{"formula": "Zn5S2Se2Te", "sg": "I-4m2, #119", "xc": "DFT-LDA", "remark": "doubtful", "hole effective mass mh* harmonically averaged over directions [m₀]": 0.264}
{"formula": "Fe7Co4Ni3 intermetallic", "sg": "P4/mmm, #123", "xc": "RPBE", "remark": "doubtful: it includes the strain energy of another functional's geometry", "E_f [eV atom⁻¹]": -0.02}